Compound, Space group, Theory, Result
monoclinic AsGeSe2Th4, P2/m, r²SCAN+rVV10, quadrupole coupling size (As) 9.45 MHz; highest NQR line (As) 5.00 MHz
monoclinic Au2Cs2Se4Th, C2/m, r²SCAN+rVV10, quadrupole coupling size (Th) 1308 MHz; highest NQR line (Th) 389 MHz
trigonal CsMo2O8Tm, P-3m1, r2SCAN, quadrupole coupling size (Mo) 1.02 MHz; highest NQR line (Mo) 0.307 MHz
tetragonal Al9LaNi2, I41/amd, r2SCAN, quadrupole coupling size (Ni) 2.65 MHz; highest NQR line (Ni) 1.34 MHz
monoclinic AgAs2CuK4, C2/m, r²SCAN+rVV10, quadrupole coupling size (Cu) 44.9 MHz; highest NQR line (Cu) 22.5 MHz; field gradient Vzz (Ag) -21.3 ×10²¹ V/m²; field gradient's asymmetry (Ag) 0.15; field gradient Vzz (As) 6.00 ×10²¹ V/m²; field gradient's asymmetry (As) 0.31
rhombohedral BeCs2Rb2Sb2, R-3m, r²SCAN+rVV10, quadrupole coupling size (Rb) 1.14 MHz; highest NQR line (Rb) 0.571 MHz; field gradient Vzz (Be) -1.05 ×10²¹ V/m²; field gradient's asymmetry (Be) 0.00; quadrupole coupling size (Be) 1.35 MHz; highest NQR line (Be) 0.674 MHz
SrCoWO6, C2, r²SCAN+U, quadrupole coupling size (Co) 155 MHz; highest NQR line (Co) 33.0 MHz; field gradient Vzz (W) 13.3 ×10²¹ V/m²; field gradient's asymmetry (W) 0.08
orthorhombic BaMgO2, Cmcm, r2SCAN, quadrupole coupling size (Mg) 2.06 MHz; highest NQR line (Mg) 0.614 MHz